monoclinic copper(III) fluoride (space group C2/m) (-2.4% biaxial strain in the (001) plane) was studied in revM06, where its calculated bandgap equals 5.86 eV. Within PET-OMat-S (machine-learned potential), hexagonal ordered LaZn₁.₅Cd₀.₅ (space group P6̄m2) is found to have a G_Hill of 19.66 GPa, an E_Hill of 51.86 GPa, an ω_max(Γ) of the simulation cell of 159.5 cm^-1, a Poisson's ratio νH in the Hill approximation of 0.319, a longitudinal wave velocity of the polycrystalline aggregate of 3.325 km s⁻¹ and a S-wave velocity of the polycrystalline material of 1.714 km s⁻¹.